| crystal | space group | case | method | remark | result | expt. |
|---|---|---|---|---|---|---|
| monoclinic C1 Nb2 O2 Ta1 | #8 | +0.5% uniaxial strain parallel to [010] | PW91 | - | N(E) within ~0.2 eV of EF 0.515 states/eV per atom | - |
| hexagonal close-packed iridium | - | pressurized to 20 GPa | LDA | - | N(E) within ~0.2 eV of EF 1.043 states/eV per atom | - |
| L12 Ni₃Fe | #221 | pressurized to 7.5 GPa | GGA-PBEsol | - | N(E) within ~0.2 eV of EF 0.748 states/eV per atom; ⟨vF⟩ 2.892 10⁵ m/s; near-EF spin polarization -58.84 %; highest spin moment of any atom 2.792 Bohr magnetons; polarization-averaged intraband plasma energy 5.999 eV; ρ0λ averaged over transport directions 8.258 10⁻¹⁶ Ω m² | Fe0.25Ni0.75 (Pm-3m) at ambient pressure: ordered moment 3.1 μB (single crystal, for Fe, 300 K, atomically ordered, neutron scattering) |
| hexagonal Cu1 La2 P2 Se1 | #187 | - | r²SCAN | - | N(E) within ~0.2 eV of EF 0.801 states/eV per atom | - |
| rhombohedral As1 Ga4 In1 Sb4 | #160 | - | AM05 | doubtful | N(E) within ~0.2 eV of EF 0.039 states/eV per atom | - |
| NaCoO2 | Pmmn | - | LDA+U | - | N(E) within ~0.2 eV of EF 0.130 states/eV per atom; near-EF spin polarization 95.76 % | - |
| NbCrN | P4/nmm | -1.5% biaxial strain in the (001) plane, other dimensions held | r²SCAN | - | N(E) within ~0.2 eV of EF 0.336 states/eV per atom; strain energy per atom 13.37 meV per atom; ⟨σ∥⟩ (tension positive) -13.40 GPa | - |
| trigonal S6 Sn1 Ta1 Ti1 | #156 | pressurized to 4 GPa | LDA | - | N(E) within ~0.2 eV of EF 0.270 states/eV per atom | - |